Calculated properties

Q: What does DFT-r2SCAN give for RhAl(110)/SiO2(0001) coincidence interface (α-quartz, O-terminated), Ti on Al site (substituting on the most open Al site, one solute atom per 1.25 nm², matched at 10:6 surface cells, rotated by 0°, SiO2 strained by 0.9% and -1.1%) (remark: not checked against measurements; an idealized interface, with no sites tried inside the SiO2; the partner has distorted)?
A: The E_seg relative to a substitutional site in bulk RhAl (negative if bound) is -0.70 eV.

Q: What does HSE06 on r²SCAN geometries give for a Ga atom (neighbours O at 1.84, 1.85, 1.86, 1.99 and 2.16 Å; nearest metal Zn at 2.98 Å; 4.64 Å from the defect) at an O vacancy (charge +1; the missing O was bonded to 3 Ga; nearest metals Ga at 1.6 Å, Ga at 2.1 Å, Ga at 2.2 Å, Ga at 3.1 Å and Zn at 3.3 Å) in amorphous gallium zinc oxide with an atomic Ga:Zn ratio of 2:1 (remark: not checked against measurements; a learned potential made the glass; this method's Ga and In couplings were 30 to 70% too small in two measured radicals; the isotropic part lacks core polarization; this form is never the stable one in HSE06)?
A: The isotropic component of the ⁶⁹Ga hyperfine coupling tensor is 32.2 MHz, the smallest-magnitude principal value of the ⁶⁹Ga hyperfine tensor is 29.9 MHz, the ⁶⁹Ga HFC tensor principal value of intermediate magnitude is 30.3 MHz and the largest-magnitude ⁶⁹Ga A-tensor principal component is 36.4 MHz.

Q: What does LAK on r²SCAN geometries give for a Zn atom (bonded to 4 O; 3.99 Å from the defect) at interstitial H (charge -1; as a hydroxyl; nearest metals Ga at 2.3 Å, Zn at 2.6 Å, In at 2.7 Å, Ga at 2.8 Å and In at 2.8 Å) in amorphous 3:1:2 indium-gallium-zinc oxide (remark: such values missed their lab check; a learned potential made the glass; it may ionize in a larger cell; metals trap two of the electrons, and in HSE06 such forms are almost never as stable as charge +1)?
A: The nuclear quadrupole coupling constant C_Q of ⁶⁷Zn is 14.1 MHz.

Q: What does r²SCAN on r²SCAN+rVV10 geometries give for the reaction Si-O + HBr → Si-Br + H-O of one molecule with one Si-O bond in SiOCN glass (H atomic fraction 11%, model stoichiometry Si40O40N18C10H14) (one typical scissile bond of 1.61 Å, first coordination shell of the attacked Si: 2 O, 1 N, 1 C, of the leaving O: 2 Si subtending 152°) (remark: barely checked against measurements; the glass is a bond-switching model; probably about 0.2 eV too low, to judge by coupled cluster on molecules; the attacked bond doesn't fully break)?
A: The transition-state energy relative to the gas-phase molecule and pristine glass is 2.20 eV and the E_act with respect to the molecule's most favorable state next to the bond is 2.40 eV.

Task: estimate the DFT-r2SCAN result for interstitial oxygen adjacent to an indium atom occupying a gallium lattice site in β-gallium oxide [C2/m, #12] (ground-state configuration in each charge state) (remark: the pair may not be bound; not checked against measurements).
Answer: E(0/2-) - E_VBM 2.13 eV, shift per unit pressure of the (0/-2) defect level measured from the valence band edge, ET − EV 0 meV/GPa and linear pressure coefficient of E_CBM − ε(0/-2) 45 meV/GPa

Q: What does HSE06 on r²SCAN+rVV10 geometries give for polar orthorhombic (Pca21) HfO2 with Tm on 12.5% of the cation sites and compensating vacancies on 3.12% of the O sites (stress-free, one quasi-random Hf28Tm4O62 cell, uniform polarization reversal with oxygen crossing the cation planes, through Pbcm) (remark: 4f levels left out)?
A: The computed band gap Eg (at the transition state) is 4.91 eV.

Q: What does transition-state theory on r²SCAN+rVV10 give for a single Mg adatom at an A step (with a square microfacet) of Os(0001) (remark: this method missed its lab check on barriers; only a scale, as the barrier is under 3 kT)?
A: The terrace diffusion hop rate per path at 100 °C is 2.1e+11 s⁻¹, the terrace diffusion hop rate per path at 250 °C is 4.4e+11 s⁻¹ and the terrace diffusion hop rate per path at 400 °C is 6.5e+11 s⁻¹.

Task: estimate the DFT-r2SCAN result for B at the Σ13 (510)[001] symmetric tilt grain boundary in bcc W (interstitial, 1.3 solute atoms per nm²).
Answer: shortest B–W interatomic distance 2.36 Å, B solute Bader net charge -1.18 e and segregation-induced normal expansion of the grain boundary, relative to the undecorated boundary 0.04 Å

Q: What does DD-PBE0 on HSE06 geometries give for a zinc atom occupying an aluminum lattice site adjacent to a beryllium atom occupying an aluminum lattice site in wurtzite aluminum nitride [P6_3mc, #186] (charge +1, spin 3/2, about Cs symmetry, nucleus: Al with 4 N at 1.87 to 1.92 Å, 3.79 Å from the atom with the most spin, mean of 2 alike) (remark: a lower, rearranged state exists; a state with opposed spins is lower; the ground state is unsure; the isotropic part lacks core polarization)?
A: The ²⁷Al Fermi contact coupling A_iso is -8.40 MHz and the b(²⁷Al) = (A∥ − A_iso)/2 is 0.35 MHz.

Task: estimate the r²SCAN+rVV10 result for a surface Si atom (bonded to 3 N, and to Si of the adsorbate; 0.1 Å below the adsorbate-free surface's top heavy atom) beside the adsorbed product of the step SiCl3* → SiCl2* + Cl* (earlier: Si2Cl6 dissociates at its bond to SiCl3; SiCl3 = trichlorosilyl) on bare β-Si3N4(0001) (coverage 0.67 per nm²) (remark: the surface is metastable, as it has a lower form; the product may have lower forms).
Answer: shortest Si-N bond distance 1.76 Å, maximum bond distance r_max(Si–N) 1.82 Å and Si–Si bond length to the adsorbate 2.37 Å

Task: estimate the harmonic transition-state theory on optB88-vdW//rev-vdW-DF2 result for the dissociation of adsorbed Ir(CH2CHCH2)(CO)3 to adsorbed Ir(CO)3 and CH2CHCH2 on the Ir(111) surface with CO preadsorbed at a coverage of 5.6 nm⁻² (surface cell area 1.61 nm²) (remark: the same calculation in rev-vdW-DF2 missed its lab check on clean surfaces' barriers; a bond is so stretched that an adsorbate may be little more than its pieces; a ligand is bound by another atom than usual; an adsorbed state may be short-lived; the barrier may be far too high, as the path may not begin at the reactant's lowest pose; may be too fast, as any rise to the separated fragments isn't counted).
Answer: log10(k1/s⁻¹), forward step, T = 200 °C 1.1, log10(k1/s⁻¹), forward step, T = 300 °C 3.2 and log10(k1/s⁻¹), forward step, T = 400 °C 4.7

Q: What does r²SCAN+rVV10 give for one H2O molecule in amorphous phase of Nb2O5 (TS geometry at one supercell's bottleneck, centred 2.38 Å from the nearest atom of the empty host, with a closest H–O contact of 1.65 Å) (remark: a learned potential made the glass; bonds of the glass change; for the intact gas, which may also react with the glass; a lower path may be missing)?
A: The net Bader charge on the molecule is 0.00 e, the internuclear distance of the longest bond in the molecule is 0.986 Å, the Δr_max of the host atoms is 0.79 Å and the ΔE_strain of the amorphous host is 0.65 eV.

Q: What does LAK on r²SCAN geometries give for an O atom (bonded to 2 In and 1 Ga; 2.88 Å from the defect) at an O vacancy (charge 0; the missing O was bonded to 2 In and 1 Ga; nearest metals In at 1.6 Å, Ga at 1.8 Å, In at 2.7 Å, Ga at 3.0 Å and Ga at 3.3 Å) in amorphous indium gallium oxide with an atomic In:Ga ratio of 1:2 (remark: such values missed their lab check; a learned potential made the glass)?
A: The electric quadrupole coupling constant C_Q of the O-17 nucleus is 5.42 MHz.

Task: estimate the DFT-HSE06 result for Sb on Hf's site in HfSiO4 [I41/amd] (net spin 0 μB at charge -3 and 1 μB at charge -4) (remark: one charge is never the lowest (negative U); such energies were too low in their lab check).
Answer: vertical optical transition energy for electron ionization at q = -4 2.00 eV and vertical emission energy for radiative hole capture at charge state -4 5.24 eV

Task: estimate the PBEsol at r²SCAN's lattice result for a hydrogen interstitial adjacent to a zirconium atom occupying a hafnium lattice site in ferroelectric orthorhombic hafnium oxide (C1 geometry, q = -1).
Answer: minimum H-Hf bond distance at the defect site 1.972 Å

Q: What does HSE06 ΔSCF on r²SCAN geometries give for the metal atom (of those within 4 Å) whose 1s level changes most at an O vacancy (charge +2) in amorphous In-Zn oxide (In:Zn = 1:1) (remark: not checked against measurements; a learned potential made the glass; some sites aren't minima in HSE06; some sites include a lasting rearrangement of the glass)?
A: The 1-sigma scatter of the In 3d core-electron binding energy shift (ΔCEBE) across 15 sites where the atom concerned is indium is 0.31 eV.

Task: estimate the r²SCAN+rVV10 + harmonic transition-state theory on rescaled rev-vdW-DF2 geometries and vibrations result for outward diffusion of C at the ferromagnetic Ni(111) surface (2.1 C/nm², most stable site at 2.15–4.3 Å depth → most stable site at depth ≤ 2.15 Å) (remark: the same calculation in rev-vdW-DF2 missed its lab check).
Answer: log₁₀ rate constant (s⁻¹) at 200 °C -8.3, log₁₀ rate constant (s⁻¹) at 300 °C -4.6 and log₁₀ rate constant (s⁻¹) at 400 °C -2.0

Q: What does rev-vdW-DF2 give for an ordered monolayer of the alkyne C12H5F17 (R-C≡CH → RCC* + ½ H2, R = 1H,1H,2H,2H-perfluorodecyl) on bare TiN(100) (3.74 molecules per nm², 2 per cell) (remark: not checked against measurements)?
A: The SAM formation energy per molecule vs the unfunctionalized surface and gas-phase precursor (negative if exothermic) is -0.94 eV, the grafting energy per unit area from the vapour onto the ungrafted surface (negative = favourable) is -3.5 eV/nm² and the bare-substrate work function is 3.18 eV.

Q: What does DFT-r2SCAN give for Fe migration by the interstitial mechanism in monoclinic ZrO2 [P21/c] (path: the lowest for long-range travel along one line, charge +3) (remark: a change of spin could lower the barrier; a rival form or path lies close; the supercell may bias an open shell's anisotropy; not checked against measurements)?
A: The strain derivative of the migration barrier for biaxial strain in the (001) plane (tensile positive) is 68 meV/% and the strain coefficient of the migration energy under uniaxial tension along [100] is 36 meV/%.

Task: estimate the DFT-r2SCAN result for an interfacial Ge dangling bond (Si₂Ge back-bonds) at SiO2 on unstrained Si0.5Ge0.5(001) (1.4 Å into the Si0.5Ge0.5 from interface 1, total charge 0, reaction: Ge-F + H2O → Ge-OH + HF) (remark: one path at one site in one model; not checked against measurements).
Answer: barrier for the forward reaction 1.00 eV, reverse activation energy 0.80 eV and reaction energy 0.20 eV

Q: What does PBEsol on r²SCAN+rVV10 geometries give for a free-standing (100) film of 6 cation layers cut from β (C2/m) Ga2O3 (indexed on a 12.2 × 3.0 × 5.8 Å cell, 2×1 cell, bare, doped with 1 Sn for Ga and 1 N for O per 35 Å² cell, dopants in the second cation layer) (remark: not checked against measurements)?
A: The solution energy (taking up rutile SnO2 and NH3 and giving off β-Ga2O3 and H2O) is 1.486 eV per Sn and the E_vac offset change vs. undoped film (dopant-side face − far face) is -0.20 eV.

Q: What does PBEsol ΔSCF on r²SCAN geometries give for a tellurium atom occupying an antimony lattice site adjacent to a gallium-on-antimony antisite defect in zinc-blende gallium antimonide [F-43m, #216] (charge -1, atom: Ga with 4 Ga at 2.42 to 2.43 Å, part of the defect) (remark: such values missed their lab check, which had only other elements; one k-point can split like atoms by about 0.3 eV; less sure, as charge may have moved towards the hole)?
A: The Ga 2p core-level shift (CLS) referenced to the ideal bulk crystal is -1.26 eV.

Task: estimate the rev-vdW-DF2 result for CO adsorbed on O-precovered Mo(321) with 18.9 O atoms per nm² (surface cell area 1.11 nm²) (remark: this method missed its lab check on clean surfaces; the surface itself rearranges; the layer rearranges into a higher form than its reference, and a lower one may exist; an adsorbed state may be short-lived; the layer has a lower arrangement that the search missed; may include a further rebuilding of the surface).
Answer: adsorption energy (negative values indicate binding) -0.90 eV and weakening of adsorption relative to the clean surface (positive if weaker) 1.32 eV

Q: What does HSE06 + one-dimensional multiphonon theory give for a vacant zinc site adjacent to a copper atom occupying a zinc lattice site in zincite (zinc oxide) (total spin moment of 3 μB in the 0 charge state and 2 μB in the -1 charge state) (remark: a lower electronic state was found; the carrier changes its orbital on the way; from an extrapolated curve; such values missed their lab check badly, and real capture can be far faster)?
A: The σn(T = 300 K) for direct multiphonon capture of an electron at a defect of charge 0 is 1.1e-18 cm², the σn(T = 150 K) for direct multiphonon capture of an electron at a defect of charge 0 is 1.5e-19 cm², the σn(T = 450 K) for direct multiphonon capture of an electron at a defect of charge 0 is 4e-18 cm², the nonradiative electron capture coefficient at 300 K, direct multiphonon emission, for a center initially in charge state 0 is 2.5e-11 cm³/s and the activation energy of the electron capture cross-section near 300 K, charge state 0 is 0.09 eV.

Q: What does DFT-HSE06 give for oxygen vacancy (V_O) in the vicinity of the SiO2/Si(001) interface (interface 2, depth 3.1 Å into a-SiO2, 2 silicon neighbors) (remark: one site in one model; shallow levels aren't counted)?
A: The q for all EF within the Si band gap is 0.00 e.

Task: estimate the DFT-r2SCAN result for Mg and Ti co-doped wurtzite GaN (16.7% and 16.7% of cation sites, respectively) ((0001) film, 0% biaxial strain, one Ga32Mg8Ti8N48 SQS, lowest-barrier unconstrained switching path found, 48 f.u.) (remark: not checked against measurements).
Answer: transition-state energy for polarization switching, relative to the initial polar state 91.0 meV per formula unit

Q: What does r²SCAN ΔSCF on r²SCAN+rVV10 geometries give for an O atom (in C2H7O3Si; bonded to C and Si) of the adsorbed product of the step O-Si(OMe)3* + H2O → O-Si(OH)(OMe)2* + MeOH (earlier: Si(OMe)4 binds at O-H and loses OMe as MeOH) on amorphous SiO2 surface with OH at an areal density of 4.1 nm⁻² (surface coverage 0.69 nm⁻²) (remark: its lab check passed, but had no case like this; one small patch, and a learned potential made the glass; the surface is metastable, as it has a lower form; the product may have lower forms)?
A: The O 1s core-level binding energy (CLBE, from the surface's pre-adsorption vacuum level, aligned to one measured peak) is 538.02 eV, the O 1s CLS relative to the substrate component is -0.18 eV, the O 1s CLS in the initial-state approximation, relative to the substrate peak is -0.66 eV and the O 1s final-state shift vs. the substrate line is 0.48 eV.

Q: What does PBE0-D3(BJ)/SMD//B3LYP-D4 give for the aqueous cleavage of the W-O bond of WO2(OH)-OWO2OH (a cluster model of WO3) by two HF (3 further explicit waters, etchant at 1 mol/L, its parts already together, a path on which the metal first binds the new group) (remark: this method missed its lab check; includes the metal's uptake of water; the metal may hold too few waters; forms with a further bridge, which can be much lower, were left out)?
A: The Gibbs free energy of the product complex relative to the separated reactants at 25 °C is -21.3 kJ/mol.

Q: What does LAK on r²SCAN geometries give for an O atom (bonded to 2 Ga and 1 Zn; 2.62 Å from the defect) at an O vacancy with one H 3.9 Å away (charge -1; as H on metal; the missing O was bonded to 2 Ga and 1 Zn; the metals nearest to the vacant site are Zn at 1.2 Å, Ga at 1.8 Å, Ga at 2.2 Å, Zn at 3.1 Å and Zn at 3.6 Å) in amorphous 1:3:2 indium-gallium-zinc oxide (remark: such values missed their lab check; a learned potential made the glass; metals trap two of the electrons, and in HSE06 such forms are almost never as stable as charge +1; includes a lasting rearrangement of the glass)?
A: The electric quadrupole coupling constant C_Q of the O-17 nucleus is 3.03 MHz.

Q: What does r²SCAN on HSE06 geometries give for a titanium atom occupying a magnesium lattice site adjacent to a sodium atom occupying a magnesium lattice site in periclase (magnesium oxide) (charge -1, spin 1, about C2v symmetry, nucleus: O with 5 Mg at 2.03 to 2.10 Å and 1 Ti at 2.20 Å, 2.2 Å from the atom with the most spin, mean of 2 alike)?
A: The e²qQ/h for ¹⁷O is -0.22 MHz and the spin density integrated over the atom's Voronoi cell is 0.060 electrons.

Q: What does G0W0@ωB97X-D3(BJ)//ωB97X-D3(BJ) give for gaseous Te(vinyl)2 (name: divinyltellurium) (remark: not checked against measurements)?
A: The BE of occupied level 2 (levels counted from the highest, degeneracies grouped) is 10.2 eV, the BE of occupied level 3 (levels counted from the highest, degeneracies grouped) is 10.9 eV, the BE of occupied level 4 (levels counted from the highest, degeneracies grouped) is 11.6 eV, the BE of occupied level 5 (levels counted from the highest, degeneracies grouped) is 14.2 eV, the BE of occupied level 6 (levels counted from the highest, degeneracies grouped) is 14.5 eV and the BE of occupied level 7 (levels counted from the highest, degeneracies grouped) is 15.5 eV.

Q: What does DLPNO-CCSD(T)/CBS//B3LYP-D4 plus ωB97M-V/SMD solvation give for the aqueous cleavage of the Si-C bond of SiF3-CH2F (a cluster model of a low-k film, as made or after a plasma) by HF (3 further explicit waters, etchant at 1 mol/L, associative path) (remark: this method missed its lab check)?
A: The complexation free energy at 25 °C (reactant complex minus separated reactants) is 28.4 kJ/mol, the Gibbs energy of the first transition state relative to the separated reactants (Si-F forms, Si-O forms and H transfer, 25 °C) is 69.3 kJ/mol, the Gibbs free energy change for forming the intermediate adduct from the separated reactants at 25 °C is 30.8 kJ/mol, the ΔG_TS2 relative to the free reactants (Si-C breaking with H transfer, T = 25 °C) is 134.7 kJ/mol and the Gibbs free energy of the product complex relative to the separated reactants at 25 °C is -105.6 kJ/mol.